Q: What does PET-OMAD-S+D3(BJ) (machine-learned potential) give for In2Ga4P5As (Cm) (remark: without LO-TO splitting)?
A: The highest-frequency Γ mode without LO–TO splitting is 383 cm-1.